Simulation summary

According to r²SCAN, Sc3Zn9Al2 (C2/m, no. 12) has a lattice constant a of 12.78 Å, a lattice constant b of 9.140 Å and a lattice constant c of 4.108 Å.

According to rVV10, the point defect Sb_Pt (next to 1 S, 1 Se and 4 Te) in Pt4SSe4Te3 (P1, no. 1) (1 out of 8) has a lattice constant a of 3.901 Å, a lattice constant b of 6.769 Å, a lattice constant c of 11.69 Å, a mean distance from the doped site to its 6 nearest neighbours of 2.872 Å and a change in volume per atom of 3.609 %.

At the r²SCAN level, Sc8Te (P-62m, no. 189) shows a lattice constant a of 8.475 Å, a lattice constant c of 3.539 Å, a density of 3.675 g/cm³, a mean distance to the nearest neighbour of 3.055 Å and a shortest distance between two atoms of 2.958 Å.

According to r²SCAN, Zr substituting for Ta in Ta2AlC MAX phase (P63/mmc) (6.25% Zr) has a lattice constant a of 3.087 Å, a lattice constant c of 13.98 Å, a mean distance from the doped site to its 3 nearest neighbours of 2.255 Å and a change in volume per atom of 1.093 %.

At the HSE level, BaSrAgBi (F-43m) shows a lattice constant a of 8.262 Å, a density of 6.382 g/cm³, a mean distance to the nearest neighbour of 3.577 Å and a shortest distance between two atoms of 3.577 Å.

At the r²SCAN level, the point defect Pb_Ga in YScCu2Ga2 (P-3m1, no. 164) (1 out of 12) shows a lattice constant a of 4.280 Å, a lattice constant c of 6.830 Å, a mean distance from the doped site to its 3 nearest neighbours of 2.616 Å and a change in volume per atom of 1.576 %.

According to r²SCAN, the point defect Mn_Cd (site 1 of 2) in Mg2BeCdS4 (R3m, no. 160) (1 out of 6) has a lattice constant a of 3.880 Å, a lattice constant c of 77.50 Å, a mean distance from the doped site to its 4 nearest neighbours of 2.380 Å and a change in volume per atom of -0.753 %.

At the r²SCAN level, Ge substituting for Ga in GaVO4 (Cmcm) (1 in 6) shows a lattice constant a of 5.599 Å, a lattice constant b of 8.154 Å, a lattice constant c of 6.009 Å, a mean distance from the doped site to its 6 nearest neighbours of 1.926 Å and a change in volume per atom of -0.195 %.

At the r²SCAN level, Sc substituting for Hf in HfAsP (P4/nmm) (1 in 8) shows a lattice constant a of 3.611 Å, a lattice constant c of 8.033 Å, a mean distance from the doped site to its 9 nearest neighbours of 2.765 Å and a change in volume per atom of 0.021 %.

According to GGA-PBEsol, a (110) slab of WIr (thickness ≈ 8 Å) has a lattice constant a of 4.807 Å, a lattice constant b of 5.227 Å, a mean distance to the nearest neighbour of 2.590 Å and a height between the outermost atoms of 6.757 Å.

At the r²SCAN level, vanadium replacing Sn in Ta3Sn (Pm-3n, no. 223) (1 out of 8) shows a lattice constant a of 5.278 Å, a mean distance from the doped site to its 12 nearest neighbours of 2.877 Å and a change in volume per atom of -0.899 %.

At the GGA-PBEsol level, ThOPo (P4/nmm, no. 129) shows a lattice constant a of 4.051 Å and a lattice constant c of 8.737 Å.

According to r²SCAN, the point defect W_Ti (6-fold site) in Ti10CuSb5 (C2, no. 5) (1 out of 20) has a lattice constant a of 11.67 Å, a lattice constant b of 10.45 Å, a lattice constant c of 5.224 Å, a mean distance from the doped site to its 6 nearest neighbours of 2.710 Å and a change in volume per atom of -0.386 %.

At the r²SCAN level, the point defect Ge_Al (next to 4 Pt) in Pt2CuAl3 (P-4m2, no. 115) (1 out of 12) shows a lattice constant a of 4.155 Å, a lattice constant c of 11.66 Å, a mean distance from the doped site to its 4 nearest neighbours of 2.537 Å and a change in volume per atom of 0.092 %.

According to r²SCAN, Pd8CuIn2 (C2/m, no. 12) has a lattice constant a of 13.96 Å, a lattice constant b of 4.097 Å, a lattice constant c of 6.246 Å, a density of 11.14 g/cm³, a mean distance to the nearest neighbour of 2.673 Å and a β of the conventional cell of 107.2 °.

According to rVV10, AsTe (P-3m1) has a lattice constant a of 4.124 Å and a lattice constant c of 23.01 Å.

According to r2SCAN+D3(BJ), the point defect Cd_In in Bi2Te3-type In2Te3 (1 out of 14) has a lattice constant a of 4.282 Å, a lattice constant c of 28.87 Å, a mean distance from the doped site to its 6 nearest neighbours of 3.028 Å and a change in volume per atom of -0.940 %.

At the r²SCAN level, CoNi5Cu4 (P4/mmm, no. 123) shows a lattice constant a of 2.486 Å, a lattice constant c of 17.56 Å, a density of 9.284 g/cm³, a mean distance to the nearest neighbour of 2.471 Å and a shortest distance between two atoms of 2.441 Å.

According to r²SCAN, ordered GaP0.8Sb0.2 (Cm, no. 8) has a lattice constant a of 13.08 Å, a lattice constant b of 3.947 Å and a lattice constant c of 9.673 Å.

According to GGA-PBEsol, Ni5Cu4 (I4/mmm) has a lattice constant a of 7.443 Å, a lattice constant c of 3.484 Å, a density of 9.425 g/cm³, a mean distance to the nearest neighbour of 2.463 Å and a shortest distance between two atoms of 2.462 Å.

At the HSE level, the point defect Si_P in SrSnP2O8 (C2/m, no. 12) (1 out of 6) shows a lattice constant a of 8.235 Å, a lattice constant b of 5.289 Å, a lattice constant c of 7.512 Å, a mean distance from the doped site to its 4 nearest neighbours of 1.625 Å and a change in volume per atom of 0.948 %.

At the GGA-PBEsol level, the point defect Cu_Pd (12-fold site) in Pd5ZnSe (P4/mmm, no. 123) (1 out of 20) shows a lattice constant a of 3.935 Å, a lattice constant c of 6.858 Å, a mean distance from the doped site to its 12 nearest neighbours of 2.710 Å and a change in volume per atom of -0.439 %.

According to r²SCAN, ZrVSb (I4/mmm, no. 139) has a lattice constant a of 4.028 Å, a lattice constant c of 14.43 Å, a density of 7.488 g/cm³, a mean distance to the nearest neighbour of 2.801 Å and a shortest distance between two atoms of 2.756 Å.

According to GGA-PBEsol, Zr4V2C3N3 (P3m1, no. 156) has a lattice constant a of 3.181 Å and a lattice constant c of 15.17 Å.